Simulation summary

compound & symmetry & case & method & density of states within about 0.2 eV of the Fermi energy [states/eV per atom] \\
\hline
TiV$_{3}$ & #129 & - & DFT-PBEsol & 1.728 \\
LaRhGe & P63/mmc & (11-20) surface, 6.4 Å film & DFT-PBEsol & 1.070 \\
Sc2CoAl4Ge2 & I4/mmm & (100) surface, 8.0 Å film & DFT-r2SCAN & 0.583 \\
CaYS$_{2}$(110) surface & #123 & 11.0 Å thick film & DFT (LDA) & 0.298 \\